Computed values

Calculations on the As_Zr defect 1.1 Å beneath the Si-terminated (021) surface of ZrSi2 (lattice parameters c < a < b, As relaxed off-site) with rev-vdW-DF2 (remark: metastable, as a structure with a displaced host atom lies lower) yield a height of As above the clean surface's top atoms of -0.89 Å, a displacement of As from the lattice site of 0.81 Å, a distance from As to the nearest Si of 2.38 Å, a Bader charge of As of -0.41 e and a largest displacement of a host atom of 0.40 Å.